Calculated properties

Q: What does hybrid DFT (HSE06) give for the magnesium zinc nitride Mg$_3$ZnN [Pm$\bar{3}$m]?
A: The atomic volume is 16 A^3/atom.

Task: estimate the PET-OMat-S (machine-learned potential) result for the silver manganese oxide AgMnO$_2$ [C2/m] (remark: not the ground state).
Answer: atomic volume 13 A^3/atom

Task: estimate the DFT (PBEsol) result for the Ba-Au-Tl-In compound BaAu$_3$TlIn$_2$ [Pm].
Answer: atomic volume 24 A^3/atom

Task: estimate the r2SCAN+D3(BJ) result for In2Al5GaTe2Se2S4 [Cm].
Answer: atomic volume 26 A^3/atom